DFT results

[HSE06 on r²SCAN geometries] silicon in Fd-3m, S on Si's site at the 30° Shockley partial, Burgers vector 1/6⟨112⟩, line along ⟨110⟩, glide plane (111), core structure: glide set, with its core atoms paired along the line, one defect per 15.4 Å of line (remark: not checked against measurements): lowest-formation-energy charge state in the dislocation core, EF at midgap = 0.00 e, stable q (bulk site, EF − EV = Eg/2) = 1 e, (+2/+1) transition level above the bulk valence band maximum for the defect in bulk material = 0.55 eV, (+1/0) transition level above the bulk valence band maximum for the defect in bulk material = 0.92 eV
[ωB97X-D3(BJ)] gas-phase ligand-exchange reaction MoHF5 + AlH3 → MoH2F4 + AlH2F (remark: a species has a lower, rearranged form): length of the new molybdenum–hydrogen bond in the first reaction product = 1.64 angstrom, Mayer bond order of the first product's new molybdenum–hydrogen bond = 0.93, Hirshfeld charge of Mo in the first product = 0.96 e
[r2SCAN] amorphous HfAl2O5 with one added Rh atom, defect charge +1, ensemble average over cells (remark: a learned potential made the glass): Bader charge of Rh at the start of migration = 0.49 e, net spin moment at the initial site of the migration path = 0.0 μ_B, minimum Rh–neighbour separation at the beginning of the migration path = 2.05 angstrom, strain energy of the glass in the initial state of migration = 0.64 eV
[PW6B95-D3(BJ)//ωB97X-D3(BJ)] the gas-phase ligand exchange Rh(C2H4)2(acac) + AlCl3 → Rh(C2H4)2Cl + Al(acac)Cl2, acac: acetylacetonate (remark: not checked against measurements): ΔH_rxn at 298 K = -86.8 kJ/mol
[HSE06-D3(BJ)//r²SCAN+rVV10] amorphous SiO2 with 4.1 × 10¹⁴ OH groups/cm², reaction O-H* + O-Zr(OH)3* → (O)2Zr(OH)2* + H2O (condensation; following O-H* + ZrCl4 → O-ZrCl3* + HCl and then O-ZrCl3* + H2O → O-ZrCl2(OH)* + HCl and then O-ZrCl2(OH)* + H2O → O-ZrCl(OH)2* + HCl and then O-ZrCl(OH)2* + H2O → O-Zr(OH)3* + HCl; the grafted Zr is bonded to one O and one OH of the surface), 1.45 nm² supercell (remark: may be largely strain; one patch of a glass that a learned potential made): calculated thin-slab band gap including surface states after the reaction and removal of any gaseous product = 7.26 eV, position of the slab's highest filled level on the vacuum scale following the reaction and release of any volatile product = -8.69 eV, slab LUMO energy relative to vacuum after the reaction step (any gaseous product removed) = -1.44 eV
[PBEsol on rescaled r²SCAN geometries] single S atom inserted into amorphous WN, avg. over cells, w/o ZPE (remark: not checked against measurements; the glass itself settled at a site, which makes this unsure; a most stable site has a host atom moved to another place, and a lower one may have been missed; a learned potential made the glass): solution energy E_sol at the lowest-energy site (per atom, referenced to triplet S2 gas) = -1.28 eV
[B2GP-PLYP-D3(BJ)//ωB97X-D3(BJ)] gas-phase dissociative electron attachment e⁻ + SeMe(tBu) → Se(tBu)⁻ + CH3 (remark: not checked against measurements): thermochemical threshold at 0 K = 0.73 eV
[rev-vdW-DF2] CH3N(CH3)CH2CHNCH3 adsorbed on the (100) facet of NiAl with Al as the terminating layer: nearest-neighbour N_ads–Al_surf distance = 1.98 angstrom, nearest-neighbour C_ads–Al_surf distance = 2.09 angstrom, longest C-N bond length in the adsorbate = 1.51 angstrom, d(C–C) in the adsorbate = 1.52 angstrom
[r2SCAN] NiSi2(111) (Si-terminated)/WC-type TaN(0001) (Ta-terminated) CSL interface with Al in place of Ni, substituting on the most open Ni site, one solute atom per 0.88 nm², matched at 7:12 surface cells, rotated by 10.9°, TaN strained by -1% and -1% (remark: not checked against measurements; an idealized interface, with no sites tried inside the TaN): energy of the segregated solute minus that of the solute on a substitutional site in bulk NiSi2 = -1.24 eV
[harmonic transition-state theory on r²SCAN+rVV10//rev-vdW-DF2] CoH(PF3)4(ads) → Co(PF3)4(ads) + H(ads) on CoSi2(111) (Si termination, Co precoverage 6.1 nm⁻²), surface cell area 1.49 nm² (remark: the same calculation in rev-vdW-DF2 missed its lab check on clean surfaces' barriers; the barrier may be far too high, as the path may not begin at the reactant's lowest pose; may include the slab's own magnetism; the program warned about an electronic state; only an estimate, as no saddle converged; may be too fast, as any rise to the separated fragments isn't counted): log10 of the reaction probability per gas-surface collision at 300 °C = 0.0
[HSE06] InAlP2 in P-4m2, interstitial Cl (remark: a lower state may be missing; this method missed its lab check): maximum stable charge state, q_max = 1 e, lowest stable charge state q = -1 e
[r2SCAN] amorphous InGaZnO4 with a low mass density of 5.24 g cm⁻³, In atom (bonded to 5 O; 3.42 Å from the defect) at interstitial H (charge +1; as a hydroxyl; nearest metals Zn at 2.5 Å, Zn at 2.6 Å, Ga at 3.3 Å, Zn at 3.4 Å and In at 3.4 Å) (remark: not checked against measurements; a learned potential made the glass; includes a lasting rearrangement of the glass; without the cell's charged background, about 0.2 eV higher per unit of positive charge; with the core hole its sign may differ): In 1s binding energy shift in the initial-state approximation, relative to the In mean in the pristine film = 0.05 eV, ΔEB(In 1s, initial state) with respect to the same site in the defect-free cell = -0.02 eV
[LDA on r²SCAN+rVV10 geometries] a free-standing (001) film of 6 cation layers cut from monoclinic (P21/c) ZrO2, 2×1 cell, bare, doped with 1 Al for Zr and 1 F for O per 54 Å² cell, dopants in the second cation layer (remark: not checked against measurements): doping energy per Al atom with corundum Al2O3 and HF as reservoirs, forming monoclinic ZrO2 and H2O = -0.225 eV per Al, doping-induced change in the vacuum level difference (dopant-side surface minus opposite surface) = -0.04 eV
[HSE06] rutile titanium dioxide in P42/mnm, Ir incorporated on the Ti sublattice, charge +2, spin 3/2, about D2h symmetry, nucleus: Ti with 6 O at 1.93 to 2.06 Å, 3.63 Å from the atom with the most spin, mean of 4 alike: N↑ − N↓ in the atom's Voronoi cell = 0.000 electrons, d contribution to the site's PAW-sphere spin magnetisation = -0.001 electrons
[r²SCAN on HSE06 geometries] monoclinic zirconia in P21/c, pair made of F incorporated on the O sublattice and Sr incorporated on the Zr sublattice, charge 0, spin 1/2, on the O site with 3 Zr at a mean 2.09 Å, about C1 symmetry, nucleus: F with 2 Zr at 2.09 to 2.23 Å and 1 Sr at 2.30 Å, part of the defect, 3.1 Å from the atom with the most spin (remark: this charge is never the stable one; in a test radical the isotropic part was over 25% off the all-electron value): isotropic part of the fluorine-19 hyperfine coupling = -1.24 MHz, anisotropic hf coupling A_aniso of ¹⁹F (A∥ = A_iso + 2A_aniso) = 1.66 MHz
[HSE06] wurtzite aluminum nitride in P63mc, pair made of Si incorporated on the Al sublattice and Ti incorporated on the Al sublattice, charge +1, spin 1/2, about C1 symmetry, nucleus: Al with 4 N at 1.88 to 1.89 Å, 3.13 Å from the atom with the most spin (remark: the isotropic part lacks core polarization): principal ²⁷Al hyperfine coupling of smallest magnitude = 7.48 MHz, intermediate-magnitude principal value of the ²⁷Al hyperfine tensor = 7.74 MHz, largest-magnitude principal value of the ²⁷Al hyperfine tensor = 10.9 MHz